Computed values

With r2SCAN+U, we obtain for NiV2O6 in C2/m a density ρ of 4.29 g/cc and an E_hull (compound itself excluded from the hull) of 11 meV atom⁻¹. With HSE06, we obtain for ordered Mg0.5Zn0.5S in I-42d a computed band gap of 4.0 eV.